At the PBEsol ΔSCF on r2SCAN geometries level, a N substitutional on O adjacent to an Y substitutional on Zr in ordered Hf₀.₅Zr₀.₅O₂ [Pc] (polar orthorhombic phase, Hf and Zr in alternate (001) planes, charge 0, on the O site with 2 Hf at 2.04 to 2.13 Å and 1 Zr at 2.17 Å, atom: Hf with 6 O at 2.05 to 2.21 Å and 1 N at 2.14 Å, 2.1 Å from the defect) (remark: such values missed their lab check, which had only other elements; the frozen core may make Hf's shifts 10 to 20% too large) shows a Hf 4f XPS chemical shift relative to the defect-free host of -0.31 eV.

According to HSE06 ΔSCF, a Hf atom (bonded to 5 O at 1.94 to 2.29 Å and 1 N at 2.19 Å; 1.7 Å into the amorphous HfO2 from the SiO2/HfO2 interface nearest the channel's upper face) in a stack of HfO₂/SiO₂:N/Si(001) (remark: atoms' shifts narrowly missed their lab check; one small model of the interface; a final state kept from drawing electrons into an empty level; the frozen core made Hf's shifts 21% too large in test molecules) has an E_B − ⟨E_B⟩ for Hf 4f (average taken inside the amorphous HfO₂) of -0.11 eV.

According to PBEsol ΔSCF on HSE06 geometries, a Hf atom (bonded to 5 O at 1.93 to 2.28 Å; 2.0 Å from the defect's centre; 1.2 Å into the monoclinic HfO2 from the interface) at an O vacancy (charge 0; 2.5 Å into the monoclinic HfO2 from the interface) in a stack of (001)-oriented monoclinic HfO₂ on amorphous SiO₂ (remark: atoms' shifts narrowly missed their lab check; one small model of the interface; the frozen core made Hf's shifts 21% too large in test molecules) has a ΔE_B(Hf 4f) relative to the average inside defect-free monoclinic HfO₂ of -0.61 eV, a Hf 4f binding-energy shift excluding final-state screening, referenced to the average inside monoclinic HfO₂ without the defect of -0.34 eV and a total minus initial-state Hf 4f binding-energy shift, both referenced to the average inside monoclinic HfO₂ without the defect of -0.27 eV.

At the HSE06 ΔSCF level, a Hf atom (bonded to 6 O at 1.96 to 2.81 Å and 1 H at 1.99 Å; bonded to the added H; 1.2 Å into the orthorhombic Hf0.5Zr0.5O2 from the interface) at an O vacancy with added 2 H (charge +2; 0.7 Å into the amorphous SiO2 from the interface) in a stack of orthorhombic Hf0.5Zr0.5O2(100) on amorphous SiO2 (remark: atoms' shifts narrowly missed their lab check; one small model of the interface; the alloy is an ordered stand-in; includes a wider rearrangement of the stack; the frozen core made Hf's shifts 21% too large in test molecules) shows a Hf 4f core-level shift (CLS) referenced to the same atom in the defect-free cell of 0.27 eV.